{"compound": "Ru₄Al₇Sb", "space_group": "P1, No. 1", "system": "middle pair", "method": "LDA", "remark": "doubtful: it includes the strain energy of another functional's geometry", "pair interaction energy (negative = attractive) [eV]": -0.595}
{"compound": "Ba₅CaSi₁₂", "space_group": "C2/m, No. 12", "system": "distant pair", "method": "PET-OMat-S (machine-learned potential)", "remark": "doubtful: the result may have an error that comes from the set-up or the analysis", "pair interaction energy (negative = attractive) [eV]": -0.009}
{"compound": "MnMo₅Ru₂C₄N₄", "space_group": "Cm, No. 8", "system": "middle pair", "method": "r2SCAN", "remark": "doubtful: the cells may differ in a second way, such as a distortion that only some of them made, so their differences needn't come from the stated change", "pair interaction energy (negative = attractive) [eV]": -0.656}
{"compound": "La₂Ti₁₃Se₁₂", "space_group": "P1, No. 1", "system": "dopants on nearby sites", "method": "PET-OMat-S (machine-learned potential)", "remark": "doubtful: the cells may differ in a second way, such as a distortion that only some of them made, so their differences needn't come from the stated change", "pair interaction energy (negative = attractive) [eV]": 0.231}
{"compound": "AlCo7Si8", "space_group": "P1", "system": "middle pair", "method": "PET-OMat-S (machine-learned potential)", "pair interaction energy (negative = attractive) [eV]": 0.348}
{"compound": "Hf₈Zr₂C₇N", "space_group": "Pm, No. 6", "system": "middle pair", "method": "PET-MAD-S 1.6 (machine-learned potential)", "pair interaction energy (negative = attractive) [eV]": 0.061}
{"compound": "Mg₃Al₂Pb₁₀S₁₅", "space_group": "Cm, No. 8", "system": "distant pair", "method": "r2SCAN", "remark": "doubtful: it includes the strain energy of another functional's geometry", "pair interaction energy (negative = attractive) [eV]": -0.105}
{"compound": "Ti₇FeIn₄N₄", "space_group": "C2/m, No. 12", "system": "dopants on nearby sites", "method": "rMS-RPBEl", "remark": "doubtful: it includes the strain energy of another functional's geometry", "pair interaction energy (negative = attractive) [eV]": 0.179}